amorphous InGaZnO4 of low density (5.24 g/cm³), O atom (bonded to 2 In and 1 Zn; 2.82 Å from the defect) at interstitial H (charge +1; as a hydroxyl; nearest metals Zn at 2.4 Å, In at 2.6 Å, In at 2.9 Å, In at 3.1 Å and Ga at 3.2 Å) by r2SCAN meta-GGA (remark: such values missed their lab check; a learned potential made the glass) → ¹⁷O quadrupole coupling C_Q (eQV_zz/h) 4.50 MHz, η (EFG) 0.51